Calculated properties

| Crystal | Case | Theory | Remark | Lower bound on log10 of the Ru(0001):hydroxylated Si₃N₄ uptake-rate ratio at 350 °C | Upper bound on log10 of the Ru(0001):hydroxylated Si₃N₄ uptake-rate ratio at 350 °C |
|---|---|---|---|---|---|
| Ru(0001) (bare) vs. β-Si₃N₄(0001) (OH: 6.0 nm⁻², NH: 6.0 nm⁻²) | initial uptake of tricarbonyl(trimethylenemethane)ruthenium after the inhibitor butanal (100 Pa; a full layer wherever it stays), precursor pressure of 10 Pa | transition-state theory on r2SCAN+rVV10 (no better than guessing on published processes) | this method missed its lab check on sticking probabilities; first steps on ideal surfaces, not a film's selectivity; the limits are for a further step that takes 1 s or no time; the slab has a lower form; this approach missed its lab check on selectivity; uptake on Ru(0001) may be too high; uptake on hydroxylated Si3N4 may be too low | 2.4 | 4.8 |